Within MACE-MPA-0+D3(BJ) (machine-learned potential), Al2SeS [P-3m1] is found to have a min. optical phonon freq. at Γ (imag. as negative) of 34.13 cm-1.
hexagonal ScFe4AlN2 [P-6m2] (on the lattice of ScTi4AlN2) was studied in PBEsol, where its DOS at EF equals 1.026 states/eV per atom, its spin polarization around the Fermi energy equals -48.34 % and its largest local spin magnetic moment μ_spin equals 1.997 Bohr magnetons.
Zn2SSe [P-4m2] was studied in PBEsol+U, where its calculated band gap equals 1.64 eV.
Within PBE, full-Heusler VCo2Si is found to have an average volume per atom of 11.5 A^3/atom.
rhombohedral Cs2ZnSeSO6 [R-3m] (R-3m order with 0% unlike pairs) was studied in PBE+D3(BJ), where its heat of formation equals -1.39 eV atom⁻¹.
orthorhombic PtPdSi2 [Pmn21] (-3% uniaxial strain along [100], other dimensions held) was studied in PBEsol, where its calculated band gap equals 0.00 eV.
Within TPSS, WSe3 [Pm-3m] is found to have an average volume per atom of 30.0 A^3/atom.
Within PET-MAD-S 1.6 (machine-learned potential), orthorhombic W2MoC2Si [Amm2] (+2.25% shear strain between [001] and [010]) is found to have an E_strained − E_unstrained of 0.556 meV/atom and a shearing stress (τ) of 0.750 GPa.
rhombohedral FePd [R-3m] was studied in PBEsol, where its near-Fermi-level density of states (DOS, window half-width ≈ 0.2 eV) equals 0.920 states/eV per atom, its avg. Fermi velocity vF equals 3.674 10⁵ m/s, its spin polarization around the Fermi energy equals -68.58 % and its largest local spin magnetic moment μ_spin equals 2.884 Bohr magnetons. When FePd (P4/mmm) is measured, the ordered moment is 2.9 μB (for Fe, neutron diffraction).
Within PBEsol, tetragonal NbRu (+1% uniaxial strain along [110]) is found to have a min. optical phonon freq. at Γ (imag. as negative) of 138.5 cm-1.
tetragonal Co3NiSi8 [I4/mmm] (+1.5% uniaxial strain along [110]) was studied in LDA, where its near-Fermi-level density of states (DOS, window half-width ≈ 0.4 eV) equals 0.282 states/eV per atom.
Within PBEsol, vacancy-ordered double perovskite Cs2PtCl6 [Fm-3m] (+1.5% biaxial strain in the (001) plane) (remark: doubtful) is found to have a hole effective mass (harmonic mean over directions) of 3.198 m_e.